ReMo2WS8 (#187); optB88-vdW; formation energy from the elements: -0.92 eV/atom
SbO2 (I41/amd); MS2 (remark: doubtful: it includes the strain energy of another functional's geometry); formation energy from the elements: -1.32 eV/atom [experiment: Sb2O4 (orthorhombic, Pna21): formation enthalpy -908 kJ/mol]
K$_{7}$MnAs$_{4}$ (Pmn2$_{1}$); DFT-PBE; formation energy from the elements: -0.32 eV/atom
In$_{2}$NSb (R3m); DFT (LDA); formation energy from the elements: 0.19 eV/atom
Ta$_{3}$VC$_{4}$ (Pmmm); DFT-PBEsol; formation energy from the elements: -0.61 eV/atom
GaAlN$_{2}$ (I4$_{1}$/amd); PW91 (remark: doubtful: it includes the strain energy of another functional's geometry); formation energy from the elements: -0.78 eV/atom
TiSTe (P6$_{3}$mc); DFT (LDA); formation energy from the elements: -0.99 eV/atom
PtCoNiSi6 (Imm2); DFT (LDA); formation energy from the elements: -0.54 eV/atom
CdGe2SnTe5 (P3m1); DFT-PBE (remark: doubtful: it includes the strain energy of another functional's geometry); formation energy from the elements: -0.12 eV/atom
NbWV$_{2}$Se$_{8}$ (Imm2); DFT-r2SCAN (remark: doubtful: it includes the strain energy of another functional's geometry); formation energy from the elements: -0.56 eV/atom
MoReS$_{3}$Se (Pm); DFT (LDA) (remark: doubtful: it includes the strain energy of another functional's geometry); formation energy from the elements: -0.71 eV/atom
LaYTi$_{2}$O$_{6}$ (I$\bar{4}$2m); MACE-MPA-0 (machine-learned potential); formation energy from the elements: -3.32 eV/atom
TiZrSe$_{3}$Te (P2$_{1}$/m); PBE+D3(BJ); formation energy from the elements: -1.11 eV/atom
Ag$_{3}$CuIn$_{8}$ (C222); PET-OMat-S (machine-learned potential) (remark: doubtful: it relaxed to a cell whose proportions differ from the given one's by over 8%); formation energy from the elements: -0.02 eV/atom
SnSi$_{3}$Ge$_{4}$ (P3m1); PET-MAD-S 1.6 (machine-learned potential); formation energy from the elements: 0.07 eV/atom
Ru2FePb (Fm-3m); DFT-PBEsol; formation energy from the elements: 0.41 eV/atom
ScZnAlO$_{4}$ (R3m); DFT-PBE (remark: doubtful: it includes the strain energy of another functional's geometry); formation energy from the elements: -2.73 eV/atom
YInO$_{3}$ (yttrium indium oxide) (R32); SevenNet-l3i5+D3(BJ) (machine-learned potential); formation energy from the elements: -2.59 eV/atom
Hg$_{2}$AsCl (R3m); SevenNet-0 (machine-learned potential); formation energy from the elements: -0.25 eV/atom
NbW$_{3}$Se$_{8}$ (P$\bar{6}$m2); MACE-MPA-0 (machine-learned potential) (remark: doubtful: it includes the strain energy of another functional's geometry); formation energy from the elements: -0.62 eV/atom
Lu$_{3}$La$_{3}$Ga$_{2}$O$_{10}$ (Fmm2); DFT-r2SCAN; formation energy from the elements: -3.00 eV/atom
LiBSeTe (Pmm2); PBE+D3(BJ) (remark: doubtful: it includes the strain energy of another functional's geometry); formation energy from the elements: -0.22 eV/atom
RbScF4 (P4/mbm); LAK (remark: doubtful: it includes the strain energy of another functional's geometry); formation energy from the elements: -3.95 eV/atom
PbSi$_{3}$C$_{2}$Ge$_{2}$ (Amm2); DFT-PBEsol; formation energy from the elements: 0.48 eV/atom
KLaHf$_{2}$O$_{6}$ (Amm2); DFT-PBE; formation energy from the elements: -3.31 eV/atom
AuInCo$_{4}$Se$_{8}$ (F$\bar{4}$3m); DFT-PBEsol; formation energy from the elements: -0.32 eV/atom
Ga2AlSb3 (P3m1), P3m1 order with 17% unlike pairs; DFT-PBE; formation energy from the elements: -0.15 eV/atom
CdCl2 (Fm-3m); PBEsol+D3(BJ) (remark: doubtful: it includes the strain energy of another functional's geometry); formation energy from the elements: -0.99 eV/atom [experiment: CdCl2 (C19, R-3m): formation enthalpy -391.5 kJ/mol (298.15 K)]
KYSn$_{2}$O$_{6}$ (Amm2), starting from the Amm2 structure; MACE-MPA-0 (machine-learned potential); formation energy from the elements: -2.19 eV/atom
Cu$_{4}$S$_{2}$SeTe (P3m1); DFT-PBEsol; formation energy from the elements: -0.12 eV/atom
ErNiGa4 (Cmcm); DFT-PBE; formation energy from the elements: -0.52 eV/atom
HfTiN$_{2}$F$_{2}$ (P$\bar{4}$m2); DFT-PBEsol; formation energy from the elements: -2.13 eV/atom